Relaxed structures from a DFT study of Be on Zr's site in HfZrO4 (P-1)

They can include metastable forms and reference structures, such as a clean host or a free molecule. Learned potentials proposed many of the starting structures, and made any amorphous part.

A periodic cell (BeHf12O48Zr11, charge -2), relaxed in r2SCAN with forces of up to 0.34 eV/Å left:
72
Lattice="-6.0065 5.1987 -5.2178 -6.0416 -5.2094 -5.2139 -3.3502 0.0228 10.493" pbc="T T T"
O -8.447 -0.767 -6.96
Be -9.3 0.533 -6.952
Hf -7.392 -2.374 -6.3
Hf -7.36 2.834 -6.28
O -9.05 1.707 -5.989
O -6.279 -3.943 -5.159
O -10.996 -1.368 -5.197
O -6.259 1.264 -5.081
O -11.501 1.384 -4.949
O -8.112 -1.77 -4.389
O -8.125 3.468 -4.426
Hf -4.732 -2.875 -4.084
Hf -9.877 -2.789 -4.122
Hf -9.835 2.338 -4.134
Zr -6.909 -0.258 -3.668
Zr -12.015 -0.216 -3.706
O -8.629 0.862 -3.386
O -5.46 3.735 -2.776
O -10.447 -1.357 -2.657
O -5.277 -1.352 -2.708
O -6.035 -3.752 -2.625
O -5.828 1.303 -2.456
O -10.924 1.33 -2.411
O -12.794 -0.899 -1.774
O -7.623 -0.916 -1.774
O -2.51 -0.869 -1.793
O -7.679 4.322 -1.772
Zr -14.519 0.232 -1.486
Zr -9.327 0.218 -1.47
Zr -4.259 0.215 -1.49
Hf -6.425 -2.482 -1.078
Hf -6.418 2.877 -1.067
O -8.215 -3.477 -0.772
O -8.153 1.734 -0.752
O -3.07 1.776 -0.823
O -10.049 -1.28 -0.078
O -4.897 -1.289 -0.102
O -5.38 1.241 0.134
O -10.486 1.281 0.178
O -7.277 -1.693 0.812
O -7.289 3.546 0.811
O -12.379 -1.708 0.864
Hf -8.946 -2.819 1.113
Hf -8.918 2.406 1.125
Zr -11.148 -0.223 1.545
Zr -6.043 -0.246 1.527
Zr -0.878 -0.206 1.561
O -2.698 0.837 1.788
O -7.774 -4.287 1.857
O -7.755 0.902 1.85
O -12.832 0.95 2.001
O -4.487 -1.377 2.511
O -9.577 -1.341 2.522
O -9.577 3.876 2.525
O -10.103 -3.817 2.76
O -10.053 1.387 2.795
O -4.982 1.372 2.754
O -6.788 -0.909 3.461
Zr -3.371 0.23 3.702
Zr -8.491 0.24 3.761
Hf -5.594 -2.394 4.182
Hf -5.58 2.832 4.162
O -7.265 -3.531 4.539
O -7.289 1.74 4.468
O -4.044 -1.275 5.124
O -9.121 3.938 5.137
O -9.143 -1.277 5.169
O -4.496 1.289 5.366
O -6.353 -1.724 6.074
Hf -8.07 2.402 6.384
Zr -5.164 -0.21 6.772
O -6.868 0.908 7.073

A periodic cell (BeHf12O48Zr11), relaxed in r2SCAN with forces of up to 0.26 eV/Å left:
72
Lattice="-6.0065 5.1987 -5.2178 -6.0416 -5.2094 -5.2139 -3.3502 0.0228 10.493" pbc="T T T"
O -8.636 -1.102 -7.122
O -9.738 1.116 -6.869
Be -10.112 -0.568 -6.747
Hf -7.369 -2.419 -6.308
O -10.846 -1.248 -5.382
O -6.254 -3.944 -5.17
O -6.254 1.29 -5.077
O -11.398 1.441 -4.918
O -8.171 3.343 -4.551
O -8.117 -1.732 -4.424
Hf -9.836 -2.808 -4.115
Hf -4.788 -2.791 -4.076
Hf -9.906 2.455 -3.964
Zr -11.983 -0.168 -3.705
Zr -6.954 -0.219 -3.671
O -8.674 0.895 -3.428
O -6.121 -3.714 -2.686
O -10.455 -1.335 -2.706
O -5.301 -1.3 -2.686
O -5.248 3.921 -2.688
O -5.798 1.396 -2.473
O -10.925 1.363 -2.346
O -7.681 4.262 -1.863
O -2.524 -0.958 -1.823
O -12.792 -0.911 -1.829
O -7.631 -0.9 -1.784
Zr -4.24 0.229 -1.485
Zr -14.448 0.266 -1.473
Zr -9.325 0.229 -1.443
Hf -6.384 -2.452 -1.078
Hf -6.413 2.881 -1.078
O -8.139 -3.51 -0.734
O -8.132 1.743 -0.741
O -3.003 1.669 -0.744
O -10.04 -1.263 -0.07
O -4.863 -1.254 -0.062
O -5.373 1.31 0.143
O -10.454 1.304 0.24
O -12.413 -1.6 0.779
O -7.263 -1.64 0.781
O -7.193 3.574 0.771
Hf -8.915 -2.788 1.117
Hf -8.879 2.421 1.128
Zr -6.052 -0.201 1.544
Zr -0.881 -0.171 1.549
Zr -11.147 -0.229 1.627
O -2.677 0.842 1.799
O -7.683 -4.2 1.915
O -7.722 0.956 1.896
O -12.771 1.127 2.154
O -9.582 -1.313 2.548
O -4.487 -1.333 2.578
O -9.52 3.884 2.551
O -10.041 -3.826 2.759
O -10.052 1.377 2.839
O -4.935 1.38 2.774
O -6.805 -0.942 3.446
Zr -3.346 0.257 3.737
Zr -8.461 0.243 3.794
Hf -10.583 2.894 4.17
Hf -5.565 2.865 4.16
Hf -5.594 -2.372 4.264
O -7.255 1.732 4.519
O -7.191 -3.593 4.691
O -9.145 -1.272 5.178
O -4.013 -1.253 5.164
O -9.13 3.949 5.162
O -4.457 1.319 5.379
O -6.386 -1.634 6.066
Hf -8.014 2.429 6.394
Zr -5.137 -0.187 6.79
O -6.807 0.979 7.124

A periodic cell (BeHf12O48Zr11, charge +2), relaxed in r2SCAN with forces of up to 0.53 eV/Å left:
72
Lattice="-6.0065 5.1987 -5.2178 -6.0416 -5.2094 -5.2139 -3.3502 0.0228 10.493" pbc="T T T"
O -9.364 0.554 -6.905
Be -11.051 0.308 -6.359
Hf -7.223 -2.587 -6.204
O -9.012 1.749 -6.158
O -11.037 -1.109 -5.469
O -11.359 1.317 -5.078
O -6.225 1.26 -5.124
O -6.248 -3.94 -5.047
O -8.154 -1.614 -4.615
O -8.134 3.421 -4.533
Hf -9.801 -2.787 -4.173
Hf -9.85 2.398 -4.087
Hf -4.701 -2.823 -4.03
Zr -12.015 -0.242 -3.704
Zr -6.899 -0.221 -3.71
Zr -6.907 4.894 -3.678
O -8.614 0.908 -3.436
O -10.44 -1.375 -2.764
O -5.443 3.71 -2.802
O -5.324 -1.41 -2.679
O -10.926 1.344 -2.452
O -5.79 1.252 -2.477
O -5.811 -3.988 -2.372
O -7.681 -0.984 -1.886
O -12.729 -0.943 -1.785
O -2.445 -0.88 -1.802
O -7.707 4.249 -1.843
Zr -14.394 0.175 -1.456
Zr -9.322 0.213 -1.541
Zr -4.198 0.198 -1.509
Hf -6.472 -2.407 -1.063
Hf -6.426 2.807 -1.124
O -3.02 1.819 -0.902
O -8.118 1.671 -0.773
O -8.157 -3.545 -0.71
O -9.993 -1.293 -0.09
O -4.909 -1.273 -0.097
O -10.44 1.254 0.133
O -5.301 1.318 0.125
O -7.27 -1.688 0.794
O -7.195 3.472 0.798
O -12.339 -1.674 0.92
Hf -8.909 -2.862 1.123
Hf -8.859 2.384 1.089
Zr -11.033 -0.204 1.441
Zr -6.018 -0.215 1.527
O -2.602 0.949 1.789
O -7.668 -4.259 1.907
O -7.755 0.858 1.865
O -12.739 0.906 2.137
O -4.461 -1.359 2.504
O -9.485 3.828 2.517
O -9.835 -1.358 2.657
O -9.98 -3.908 2.799
O -10.06 1.326 2.765
O -4.938 1.337 2.762
O -6.805 -0.985 3.438
Zr -3.353 0.219 3.713
Zr -8.439 0.224 3.779
Hf -10.544 2.868 4.128
Hf -5.579 -2.413 4.197
Hf -5.528 2.784 4.162
O -7.241 1.724 4.473
O -7.179 -3.649 4.706
O -4.027 -1.297 5.12
O -9.077 3.936 5.135
O -9.053 -1.331 5.212
O -4.451 1.284 5.392
O -6.314 -1.782 6.12
Hf -8.002 2.375 6.382
Zr -5.113 -0.236 6.778
O -6.834 0.855 7.057

A periodic cell (BeHf12O48Zr11, charge -1, atomic moments summing to 0.8 μB), relaxed in r2SCAN with forces of up to 0.17 eV/Å left:
72
Lattice="-6.0065 5.1987 -5.2178 -6.0416 -5.2094 -5.2139 -3.3502 0.0228 10.493" pbc="T T T"
O -8.568 -0.876 -7.012
Hf -7.381 -2.403 -6.33
Hf -7.456 2.726 -6.281
Be -9.604 -0.109 -6.141
O -9.115 1.441 -5.933
O -10.75 -1.091 -5.366
O -6.294 -3.946 -5.173
O -6.254 1.251 -5.081
O -11.552 1.452 -4.908
O -8.172 3.451 -4.463
O -8.117 -1.717 -4.43
Hf -9.836 -2.791 -4.112
Hf -4.816 -2.788 -4.124
Hf -9.857 2.34 -4.113
Zr -12.011 -0.159 -3.69
Zr -6.926 -0.22 -3.66
O -8.633 0.889 -3.341
O -5.437 3.766 -2.813
O -10.462 -1.347 -2.693
O -5.313 -1.314 -2.719
O -5.984 -3.755 -2.634
O -10.922 1.333 -2.386
O -5.814 1.33 -2.45
O -2.559 -0.967 -1.839
O -12.808 -0.912 -1.795
O -7.643 -0.916 -1.783
O -7.667 4.322 -1.808
Zr -14.539 0.18 -1.483
Zr -4.245 0.232 -1.498
Zr -9.313 0.238 -1.44
Hf -6.426 -2.463 -1.087
Hf -6.368 2.921 -1.105
O -8.201 -3.479 -0.772
O -3.029 1.727 -0.793
O -8.108 1.768 -0.765
O -10.059 -1.271 -0.072
O -4.908 -1.247 -0.106
O -5.351 1.353 0.14
O -10.443 1.299 0.204
O -12.387 -1.695 0.832
O -7.3 -1.648 0.795
O -7.143 3.545 0.776
Hf -8.941 -2.812 1.103
Hf -8.869 2.424 1.105
Zr -6.039 -0.221 1.516
Zr -0.876 -0.215 1.528
Zr -11.152 -0.235 1.586
O -12.862 0.975 1.713
O -2.666 0.882 1.794
O -7.769 -4.272 1.884
O -7.735 0.934 1.858
O -9.597 -1.356 2.535
O -4.488 -1.361 2.512
O -9.569 3.857 2.497
O -10.101 -3.846 2.759
O -10.063 1.344 2.799
O -4.957 1.368 2.757
O -6.802 -0.933 3.419
Zr -3.365 0.236 3.704
Zr -8.479 0.243 3.757
Hf -5.585 -2.377 4.192
Hf -5.574 2.84 4.158
O -7.271 1.721 4.468
O -7.246 -3.565 4.568
O -9.158 -1.277 5.145
O -4.022 -1.271 5.119
O -9.189 3.896 5.101
O -4.482 1.288 5.361
O -6.389 -1.669 6.023
Hf -8.053 2.405 6.357
Zr -5.16 -0.221 6.763
O -6.845 0.933 7.092

A periodic cell (BeHf12O48Zr11, charge +1, atomic moments summing to 0.9 μB), relaxed in r2SCAN with forces of up to 0.31 eV/Å left:
72
Lattice="-6.0065 5.1987 -5.2178 -6.0416 -5.2094 -5.2139 -3.3502 0.0228 10.493" pbc="T T T"
O -8.662 -0.93 -7.046
O -9.25 1.867 -6.933
Be -10.17 -1.004 -6.747
Hf -7.405 -2.413 -6.311
O -10.871 -1.327 -5.374
O -6.316 -3.921 -5.178
O -6.258 1.288 -5.098
O -11.345 1.394 -4.99
O -8.174 3.325 -4.559
O -8.116 -1.766 -4.407
Hf -9.844 -2.823 -4.098
Hf -4.86 -2.734 -4.125
Hf -9.911 2.446 -3.976
Zr -11.997 -0.175 -3.72
Zr -6.985 -0.202 -3.67
O -8.701 0.876 -3.44
O -5.974 -3.777 -2.66
O -10.474 -1.34 -2.717
O -5.335 -1.294 -2.696
O -5.205 3.844 -2.66
O -5.839 1.365 -2.48
O -10.95 1.352 -2.357
O -7.665 4.247 -1.878
O -12.802 -0.918 -1.828
O -7.662 -0.918 -1.795
O -2.48 -0.859 -1.792
Zr -9.352 0.202 -1.458
Zr -4.259 0.217 -1.488
Zr -14.462 0.258 -1.467
Hf -6.391 -2.462 -1.081
Hf -6.474 2.817 -1.061
O -3.076 1.753 -0.803
O -8.127 -3.546 -0.74
O -8.172 1.717 -0.739
O -10.044 -1.277 -0.066
O -4.869 -1.272 -0.075
O -5.384 1.277 0.148
O -10.48 1.284 0.249
O -7.261 -1.663 0.774
O -12.42 -1.576 0.82
O -7.219 3.565 0.769
Hf -8.912 -2.81 1.107
Hf -8.894 2.409 1.142
Zr -6.052 -0.221 1.539
Zr -11.109 -0.236 1.62
Zr -0.88 -0.179 1.556
O -2.662 0.816 1.775
O -7.679 -4.203 1.928
O -7.706 0.943 1.892
O -12.64 1.383 2.307
O -9.616 -1.317 2.544
O -4.488 -1.34 2.573
O -9.525 3.882 2.556
O -10.051 -3.818 2.756
O -10.007 1.372 2.821
O -4.919 1.366 2.782
O -6.828 -0.979 3.439
Zr -3.353 0.228 3.736
Zr -8.449 0.248 3.782
Hf -10.578 2.895 4.162
Hf -5.572 2.862 4.157
Hf -5.61 -2.394 4.269
O -7.249 1.732 4.515
O -7.203 -3.639 4.753
O -9.172 -1.266 5.17
O -4.034 -1.274 5.162
O -9.125 3.968 5.196
O -4.454 1.308 5.373
O -6.41 -1.639 6.076
Hf -8.03 2.403 6.375
Zr -5.147 -0.178 6.788
O -6.831 0.966 7.11

A periodic cell (BeHf12O48Zr11, charge +2), relaxed in r2SCAN with forces of up to 0.53 eV/Å left:
72
Lattice="-6.0065 5.1987 -5.2178 -6.0416 -5.2094 -5.2139 -3.3502 0.0228 10.493" pbc="T T T"
O -9.328 0.496 -6.989
Be -11.006 -0.123 -6.841
Hf -7.231 -2.579 -6.211
O -9.018 1.63 -6.155
O -11.034 -1.103 -5.475
O -6.265 -3.939 -5.061
O -6.221 1.264 -5.109
O -11.441 1.417 -4.952
O -8.163 -1.608 -4.614
O -8.148 3.4 -4.535
Hf -9.819 -2.769 -4.174
Hf -9.887 2.379 -4.061
Hf -4.717 -2.809 -4.041
Zr -12.006 -0.193 -3.73
Zr -6.916 -0.222 -3.698
O -8.615 0.909 -3.411
O -10.449 -1.362 -2.771
O -5.324 -1.398 -2.675
O -5.324 3.865 -2.722
O -5.793 1.335 -2.487
O -5.789 -4.004 -2.407
O -10.915 1.336 -2.406
O -7.664 -0.988 -1.873
O -7.704 4.236 -1.873
O -12.737 -0.933 -1.781
O -2.473 -0.894 -1.795
Zr -14.401 0.173 -1.454
Zr -9.309 0.2 -1.523
Zr -4.213 0.208 -1.507
Hf -6.455 2.804 -1.08
Hf -6.429 -2.458 -1.041
O -3.033 1.83 -0.904
O -8.155 -3.555 -0.714
O -8.116 1.664 -0.739
O -10.004 -1.295 -0.093
O -4.9 -1.255 -0.091
O -5.316 1.325 0.13
O -10.434 1.265 0.156
O -7.295 -1.662 0.792
O -7.203 3.494 0.801
O -12.338 -1.664 0.938
Hf -8.909 -2.861 1.12
Hf -8.864 2.392 1.117
Zr -11.019 -0.203 1.448
Zr -0.957 -0.288 1.505
Zr -6.032 -0.22 1.53
O -2.611 0.948 1.774
O -7.694 -4.262 1.916
O -7.741 0.887 1.895
O -12.697 0.961 2.068
O -4.473 -1.36 2.517
O -9.504 3.827 2.544
O -9.821 -1.361 2.66
O -10.002 -3.909 2.8
O -10.051 1.321 2.782
O -4.929 1.346 2.765
O -6.805 -0.976 3.445
Zr -3.362 0.22 3.721
Zr -8.437 0.23 3.799
Hf -10.578 2.847 4.142
Hf -5.582 -2.409 4.21
Hf -5.536 2.796 4.156
O -7.244 1.738 4.506
O -7.199 -3.628 4.692
O -4.021 -1.289 5.133
O -9.067 -1.326 5.216
O -9.101 3.928 5.168
O -4.456 1.286 5.39
O -6.325 -1.762 6.114
Hf -7.999 2.399 6.395
Zr -5.12 -0.228 6.785
O -6.844 0.867 7.062

A periodic cell (BeHf12O48Zr11), relaxed in r2SCAN with forces of up to 0.34 eV/Å left:
72
Lattice="-6.0065 5.1987 -5.2178 -6.0416 -5.2094 -5.2139 -3.3502 0.0228 10.493" pbc="T T T"
Be -10.022 -0.143 -7.248
O -8.588 -0.871 -7.016
Hf -7.391 -2.35 -6.311
O -10.169 1.225 -5.941
O -6.255 -3.924 -5.175
O -10.974 -1.373 -5.149
O -11.407 1.308 -5.079
O -6.253 1.316 -5.092
O -8.121 3.349 -4.54
O -8.096 -1.749 -4.39
Hf -9.834 -2.802 -4.111
Hf -9.834 2.415 -4.043
Zr -6.915 -0.207 -3.698
Zr -12.008 -0.308 -3.624
O -8.64 0.895 -3.42
O -6.098 -3.714 -2.66
O -5.29 -1.305 -2.717
O -10.419 -1.368 -2.62
O -5.191 3.954 -2.644
O -5.783 1.414 -2.476
O -10.936 1.356 -2.44
O -2.498 -0.962 -1.801
O -12.773 -0.911 -1.756
O -7.614 -0.855 -1.785
O -7.631 4.284 -1.831
Zr -9.341 0.239 -1.462
Zr -4.22 0.214 -1.488
Zr -14.458 0.304 -1.491
Hf -6.441 -2.377 -1.145
Hf -6.387 2.878 -1.038
O -8.18 -3.457 -0.784
O -8.141 1.743 -0.753
O -3.028 1.732 -0.794
O -4.868 -1.31 -0.092
O -10.012 -1.251 -0.047
O -5.359 1.24 0.132
O -10.49 1.303 0.177
O -7.207 -1.713 0.804
O -7.274 3.536 0.812
O -12.332 -1.707 0.867
Hf -8.921 -2.784 1.117
Hf -8.909 2.399 1.111
Zr -6.027 -0.218 1.537
Zr -11.166 -0.18 1.604
Zr -0.856 -0.149 1.563
O -7.687 -4.253 1.846
O -2.671 0.797 1.768
O -7.75 0.905 1.856
O -12.943 0.879 1.972
O -4.446 -1.357 2.536
O -9.581 -1.308 2.554
O -9.496 3.905 2.553
O -10.051 -3.804 2.75
O -10.073 1.416 2.813
O -4.931 1.367 2.765
O -6.753 -0.877 3.469
Zr -3.326 0.241 3.721
Zr -8.459 0.242 3.772
Hf -5.572 -2.367 4.205
Hf -5.53 2.822 4.203
Hf -10.489 2.94 4.184
O -7.246 -3.473 4.528
O -7.27 1.755 4.508
O -4.006 -1.253 5.147
O -9.146 -1.239 5.166
O -9.066 3.984 5.189
O -4.453 1.3 5.375
O -6.328 -1.714 6.089
Hf -8.072 -2.822 6.404
Hf -7.993 2.43 6.416
Zr -5.126 -0.205 6.785
O -6.823 0.916 7.098

A periodic cell (BeHf12O48Zr11), relaxed in r2SCAN with forces of up to 0.23 eV/Å left:
72
Lattice="-6.0065 5.1987 -5.2178 -6.0416 -5.2094 -5.2139 -3.3502 0.0228 10.493" pbc="T T T"
O -8.606 -0.745 -7.008
Be -9.623 0.586 -6.926
O -11.36 1.05 -6.582
Hf -7.471 -2.271 -6.325
Hf -7.348 2.793 -6.347
O -9.004 1.689 -5.964
O -11.015 -1.396 -5.171
O -11.486 1.276 -5.107
O -6.259 1.269 -5.113
O -6.198 -3.947 -4.93
O -8.141 3.509 -4.472
O -8.154 -1.708 -4.429
Hf -9.773 2.351 -4.173
Hf -9.866 -2.789 -4.111
Zr -12.082 -0.328 -3.675
Zr -6.929 -0.241 -3.699
Zr -6.918 4.869 -3.707
O -8.61 0.91 -3.377
O -5.457 -1.603 -2.757
O -5.473 3.69 -2.8
O -10.465 -1.36 -2.64
O -10.973 1.36 -2.574
O -5.808 1.225 -2.461
O -2.547 -0.937 -1.861
O -12.815 -0.922 -1.78
O -7.681 -0.874 -1.786
O -7.66 4.302 -1.796
Zr -14.519 0.235 -1.459
Zr -9.39 0.239 -1.495
Zr -4.211 0.218 -1.491
Hf -6.415 2.838 -1.072
Hf -6.526 -2.329 -1.018
O -8.192 -3.454 -0.751
O -8.178 1.724 -0.78
O -3.039 1.718 -0.786
O -4.914 -1.301 -0.122
O -10.062 -1.249 -0.057
O -5.353 1.239 0.133
O -10.558 1.306 0.107
O -12.412 -1.694 0.841
O -7.254 -1.693 0.824
O -7.315 3.505 0.788
Hf -8.956 2.393 1.078
Hf -8.96 -2.796 1.156
Zr -6.022 -0.199 1.531
Zr -11.241 -0.189 1.555
O -7.795 -4.314 1.834
O -7.754 0.914 1.823
O -2.548 0.934 1.856
O -12.976 1.018 1.978
O -9.657 -1.31 2.514
O -4.432 -1.342 2.478
O -9.577 3.879 2.502
O -10.077 1.382 2.734
O -10.091 -3.805 2.844
O -4.929 1.36 2.756
O -6.785 -0.896 3.402
Zr -3.319 0.246 3.717
Zr -8.482 0.254 3.715
Hf -5.539 -2.35 4.078
Hf -5.561 2.825 4.187
O -7.251 -3.473 4.409
O -7.263 1.712 4.463
O -4.011 -1.254 5.096
O -9.169 -1.249 5.107
O -9.149 3.918 5.099
O -4.468 1.321 5.394
O -6.32 -1.627 5.948
Hf -7.954 -2.733 6.225
Hf -8.059 2.37 6.357
Zr -5.116 -0.184 6.764
O -6.853 0.899 7.088

A periodic cell (BeHf12O48Zr11), relaxed in r2SCAN with forces of up to 0.27 eV/Å left:
72
Lattice="-6.0065 5.1987 -5.2178 -6.0416 -5.2094 -5.2139 -3.3502 0.0228 10.493" pbc="T T T"
O -8.646 -0.992 -7.042
O -9.154 1.8 -6.862
Be -10.166 -0.964 -6.757
Hf -7.372 -2.408 -6.287
O -10.872 -1.312 -5.376
O -6.279 -3.925 -5.147
O -6.272 1.276 -5.118
O -11.402 1.403 -4.959
O -8.188 3.322 -4.561
O -8.112 -1.763 -4.391
Hf -9.841 -2.819 -4.103
Hf -4.769 -2.786 -4.052
Hf -9.918 2.422 -3.998
Zr -12.018 -0.17 -3.714
Zr -6.959 -0.216 -3.68
O -8.695 0.869 -3.435
O -10.482 -1.34 -2.713
O -5.312 -1.298 -2.687
O -5.216 3.849 -2.667
O -6.005 -3.777 -2.636
O -5.848 1.374 -2.491
O -10.95 1.349 -2.361
O -7.665 4.251 -1.876
O -12.808 -0.912 -1.82
O -7.646 -0.911 -1.788
O -2.456 -0.754 -1.781
Zr -9.351 0.203 -1.456
Zr -4.244 0.237 -1.493
Zr -14.486 0.239 -1.447
Hf -6.395 -2.461 -1.08
Hf -6.469 2.826 -1.062
O -3.065 1.76 -0.783
O -8.148 -3.525 -0.743
O -8.162 1.719 -0.745
O -10.049 -1.27 -0.069
O -4.874 -1.268 -0.077
O -5.382 1.284 0.143
O -10.468 1.292 0.228
O -7.263 -1.662 0.785
O -12.431 -1.585 0.806
O -7.217 3.557 0.776
Hf -8.924 -2.789 1.117
Hf -8.9 2.402 1.14
Zr -6.046 -0.223 1.539
Zr -0.88 -0.188 1.536
Zr -11.17 -0.206 1.643
O -2.666 0.815 1.772
O -7.709 -4.218 1.922
O -7.692 0.946 1.884
O -12.64 1.274 2.252
O -9.558 3.872 2.544
O -4.479 -1.356 2.564
O -9.616 -1.304 2.551
O -10.043 -3.803 2.772
O -9.981 1.367 2.787
O -4.916 1.366 2.78
O -6.81 -0.968 3.438
Zr -3.345 0.235 3.736
Zr -8.458 0.24 3.782
Hf -10.708 2.856 4.099
Hf -5.57 2.865 4.165
Hf -5.599 -2.389 4.268
O -7.249 1.728 4.503
O -7.199 -3.626 4.73
O -9.144 -1.276 5.184
O -4.018 -1.261 5.151
O -9.149 3.959 5.189
O -4.46 1.322 5.381
O -6.385 -1.617 6.075
Hf -8.059 2.414 6.343
Zr -5.15 -0.152 6.784
O -6.849 0.985 7.098

A periodic cell (BeHf12O48Zr11, charge +2), relaxed in r2SCAN with forces of up to 0.55 eV/Å left:
72
Lattice="-6.0065 5.1987 -5.2178 -6.0416 -5.2094 -5.2139 -3.3502 0.0228 10.493" pbc="T T T"
O -10.332 0.923 -7.221
O -8.659 -0.992 -7.068
Be -10.214 -0.867 -6.806
Hf -7.395 -2.394 -6.286
O -10.866 -1.299 -5.397
O -6.253 1.315 -5.092
O -6.257 -3.905 -5.04
O -11.346 1.452 -4.946
O -8.143 3.377 -4.556
O -8.107 -1.724 -4.407
Hf -9.819 -2.794 -4.099
Hf -9.909 2.461 -3.939
Zr -11.998 -0.164 -3.732
Zr -6.97 -0.183 -3.654
Zr -6.932 4.896 -3.717
O -8.671 0.922 -3.433
O -5.362 -1.374 -2.669
O -10.458 -1.314 -2.72
O -5.26 3.797 -2.703
O -5.689 -3.917 -2.455
O -5.799 1.321 -2.461
O -10.931 1.397 -2.365
O -7.652 4.248 -1.869
O -2.531 -1.013 -1.835
O -12.756 -0.863 -1.805
O -7.657 -0.871 -1.766
Zr -4.217 0.215 -1.478
Zr -14.416 0.29 -1.452
Zr -9.373 0.227 -1.445
Hf -6.447 2.807 -1.051
Hf -6.429 -2.33 -0.951
O -8.09 -3.491 -0.72
O -8.174 1.736 -0.74
O -3.008 1.68 -0.749
O -10.034 -1.258 -0.058
O -4.852 -1.229 -0.029
O -10.507 1.306 0.24
O -5.36 1.306 0.158
O -12.391 -1.633 0.811
O -7.252 -1.617 0.821
O -7.197 3.556 0.782
Hf -8.919 -2.784 1.145
Hf -8.897 2.43 1.12
Zr -11.139 -0.243 1.611
Zr -6.032 -0.145 1.582
O -2.543 0.912 1.849
O -7.699 -4.22 1.892
O -7.737 0.965 1.891
O -12.901 1.087 2.022
O -9.608 -1.308 2.558
O -4.453 -1.294 2.593
O -9.491 3.902 2.562
O -10.04 -3.823 2.812
O -10.093 1.392 2.828
O -4.875 1.388 2.78
O -6.788 -0.89 3.453
Zr -8.46 0.266 3.77
Zr -3.297 0.272 3.764
Hf -5.557 -2.329 4.231
Hf -10.498 2.929 4.153
Hf -5.556 2.871 4.162
O -7.248 1.747 4.493
O -7.224 -3.477 4.586
O -9.161 -1.221 5.163
O -3.991 -1.238 5.178
O -9.086 3.974 5.161
O -4.425 1.328 5.395
O -6.363 -1.611 6.047
Hf -8.106 -2.622 6.283
Hf -7.987 2.372 6.377
Zr -5.094 -0.17 6.8
O -6.797 0.944 7.131
